{"formula": "a parallel bilayer of BN midway between Ab Bc and Ab Ca stacking", "case": "under a vertical pressure of 4 GPa, sites lettered from the bottom, anions in capitals", "xc": "rev-vdW-DF2", "remark": "not checked against measurements; sensitive to the choice of valence shells", "energy (enthalpy) relative to Ab Bc stacking [meV per unit cell]": 8.98, "interlayer distance between facing atomic planes [Å]": 3.064}